DFT results

Q: What does DFT (r2SCAN) give for Hf3Fe2Rh3Sn3 (Imm2)?
A: The volume is 17 Å3/atom.

Q: What does DFT (r2SCAN) give for ScTa6Ge (Pmma)?
A: The mass density is 13.56 g cm⁻³ and the formation energy ΔE_cp relative to the most competing phases is 42 meV/atom.